First-principles data

r2SCAN gives MgZn(TeO3)2 [C2/c] a valence-band separation E_v1 − E_v2 of 0.07 eV.

r2SCAN gives CsNa2BO3 [Pmmn] a valence-band separation E_v1 − E_v2 of 0.00 eV.